Simulation summary

clean (110) surface of tungsten, Al atom (in AlCl2; bonded to 2 Cl, and to 4 W of the surface) of the adsorbed product of the step AlCl3 → AlCl2* + Cl*, surface concentration Γ = 0.88 nm⁻² by PBEsol ΔSCF on r²SCAN+rVV10 geometries (remark: not checked against measurements; the product may have lower forms) -> work-function-corrected Al 2p3/2 binding energy shift vs. Al with 3 bonded Cl neighbours in AlCl3 vapour (Φ of the adsorbate-free surface added) -4.49 eV
second transition state in the aqueous cleavage of the Si-O bond of Si(OH)F2-OH by HF with H3PO4, 3 further explicit waters, etchant at 1 mol/L, its parts already together, associative path; at this point: H transfer by ωB97M-V/SMD//B3LYP-D4 -> Si-O WBO (bond to leaving group) 0.61, IAO atomic charge at the Si centre 2.03 e, charge of the departing O atom in the intrinsic atomic orbital basis -0.78 e
SnO2 (amorphous), reaction Sn-O + NH3 → Sn-NH2 + H-O of one molecule with one Sn-O bond, attack on Sn bonded to 6 O, cleaving one 2.04 Å bond to O that bridges 2 Sn at 141°, site chosen for low product energy by rev-vdW-DF2 on r²SCAN+rVV10 geometries (remark: barely checked against measurements; a learned potential made the glass; other bonds change too; probably about 0.2 eV too low, to judge by coupled cluster on molecules; the search is unsure in glasses with a metal) -> ΔE‡ (relative to the separated gas molecule and glass) 0.64 eV, activation energy relative to the molecule's lowest-energy state next to the bond 0.10 eV
monoclinic HfO2 in No. 14, C–Sr complex (C_O–Sr_Hf), charge +2, on the O site with 3 Hf at 2.04 to 2.14 Å, atom: O with 1 C at 1.30 Å, 2 Hf at 2.17 to 2.41 Å and 1 Sr at 2.36 Å, 1.3 Å from the defect by r²SCAN ΔSCF (remark: such values missed their lab check) -> O 1s XPS chemical shift vs. the equivalent site in the defect-free crystal 3.27 eV, ΔEB(O 1s) relative to the perfect-crystal O site average 3.03 eV, O 1s initial-state CLS vs. the equivalent site in defect-free bulk 2.77 eV, screening contribution to the O 1s binding-energy shift with respect to the corresponding site in the pristine crystal 0.50 eV
interstitial W impurity in hydrogenated silicon nitride dielectric (amorphous SiN:H, [H] = 20 at.%), q = +2, midgap Fermi level, mean over the most stable site in each supercell by DD-PBE0 on r²SCAN geometries (remark: not checked against measurements; the glass is a bond-switching model; the glass settled further in some cells) -> dissolution energy with respect to a free W atom -3.52 eV
monoclinic ZrO2 in No. 14, Ni at an interstitial site, charge state +2 by PBEsol -> nearest-neighbor Ni–O distance (4 O atoms) 1.85 Å, Ni–O stretching force constant for the 4 nearest O neighbors 11.4 eV/Å², nearest-neighbor Ni–Zr distance (2 Zr atoms) 2.52 Å, Ni–Zr stretching force constant for the 2 nearest Zr neighbors 6.0 eV/Å²
amorphous indium-zinc oxide (1:5 In:Zn), O atom (bonded to 4 Zn; 2.90 Å from the defect) at an O vacancy (charge 0; the missing O was bonded to 1 In and 3 Zn; nearest metals Zn at 1.7 Å, Zn at 1.9 Å, Zn at 2.0 Å, In at 2.6 Å and Zn at 3.1 Å) by r²SCAN (remark: not checked against measurements; a learned potential made the glass; it may ionize in a larger cell; with the core hole its sign may differ) -> O 1s binding energy shift in the initial-state approximation, relative to the O mean in the pristine film 0.16 eV, initial-state O 1s core-level shift (CLS) from the same atom's binding energy in the pristine structure 0.07 eV
the third transition state in the aqueous cleavage of the Si-O bond of SiF3-OSiH3 (a cluster model of SiO2) by water, 4 further explicit waters, in pure water, associative path; at this point: Si-O breaks and H transfer by B3LYP-D4/C-PCM -> internuclear distance of the scissile Si–O bond to the leaving group 2.474 Å, absolute value of the imaginary frequency 88 cm^-1
Ru in No. 194, ordered alloy formed by replacing 1 out of every 16 Ru atoms with Os, charge-neutral Ru15Os cell with P-6m2 symmetry by r²SCAN -> average lattice constant a (per host unit cell) 2.705 Å, average lattice constant ⟨c⟩ in terms of the host cell 4.267 Å
amorphous In-Ga oxide (In:Ga = 1:1), O atom (neighbours Ga at 1.94 Å (which has 4 O), Ga at 1.95 Å (4 O), Ga at 2.17 Å (5 O), In at 2.25 Å (5 O)), defect-free, quenched sample 8, 1 eV broadening, energy scale calibrated to ZnO's measured peak by LAK with a full core hole on r²SCAN geometries (remark: such values missed their lab check; a learned potential made the glass) -> E_onset (O K-edge, σ = 0.25 Mb) 532.95 eV, normalized first moment of the O K-edge XAS spectrum over 528–548 eV 538.22 eV, E_peak (O K-edge XAS, peak 1 of 2) 534.8 eV, O K-edge absorption peak energy (2nd of 2 peaks) 538.2 eV
Ge2Si≡Si• center near the interface of HfO2/SiO2 with Si0.75Ge0.25(001) coherently strained to Si, 0.6 Å into the Si0.75Ge0.25 from interface 4, the lower (001) face of Si0.75Ge0.25 against SiO2, total charge 0, reaction: Si-H + H2O → Si-OH + H2 by r²SCAN (remark: one path at one site in one model; not checked against measurements) -> IS energy vs. isolated neutral passivated site + H2O(g) 0.24 eV, E(TS) w.r.t. isolated passivated site (q = 0) + gas-phase H2O 1.79 eV, final-state energy EFS measured from the neutral passivated site and gas-phase H2O at infinite separation 0.07 eV
polar orthorhombic (Pca21) Hf0.5Zr0.5O2 with Mg on 3.12% of the cation sites, compensating vacancies on 1.56% of the O sites and uncompensated vacancies on 1.56% of the O sites, stress-free, one quasi-random Zr16Hf15MgO62 cell, single domain, axis 1 the long one and 3 along the polarization as counted from fluorite by r²SCAN+rVV10 -> clamped-ion piezoelectric constant e33 0.61 C m⁻², internal-strain contribution to the piezoelectric constant e33 -1.84 C m⁻², clamped-ion elastic constant C33 431 GPa
O on N's site with added H near the interface of Al2O3 on GaN(0001), 6.2 Å into the GaN from interface 2, the N face, (000-1), of GaN against Al2O3 by HISS (remark: one site in one model; the passivant doesn't stay bonded at the defect; the same calculation in HSE06 missed its lab check) -> thermodynamic charge transition level ε(+2/0) referenced to the GaN valence band maximum 2.68 eV
1L H-WTe2 on polar 1L Ga2S3 (α-In2Se3 type), 1×1 on 1×1 cells, the polar layer strained to fit, as the polar layer's dipole switches from away from H-WTe2 to toward it by rev-vdW-DF2 with spin-orbit coupling (remark: not checked against measurements; rough, as the gap is nearly or fully closed) -> change in the conduction band offset (H-WTe2's edge minus the polar layer's) -0.994 eV, change in the mean electrostatic potential at H-WTe2's atoms relative to the polar layer's 1.066 V
W-site-doped 2H-WS2 (P63/mmc) with an atomic ratio V/(W + V) of 3.12% (5.7×10²⁰ cm⁻³), periodically doped bulk layered solid, neutral dopants, cell held at the pristine r2SCAN+rVV10 size and shape, no spin-orbit interaction by LAK on r²SCAN+rVV10 geometries (remark: not checked against measurements) -> band velocity at the Fermi surface normalized to the undoped band's (corrected for the dopant array's band folding) 0.97, Bloch character of the unfolded band at the Fermi energy 83 %, contribution of vanadium orbitals to the band on the Fermi surface (FS) 11 %, percentage contribution of the replaced atom to the undoped band at the Fermi level 2.1 %
cubic C in No. 227, substitutional Cd, charge state +1, total spin 3/2, approximate point group Td (-43m) by DD-PBE0 on HSE06 geometries (remark: such values missed their lab check; not corrected for spin contamination; values under 150 MHz may be the supercell's) -> DSS 0.00 MHz, unsigned ZFS E value (electron spin dipolar term only) 0.00 MHz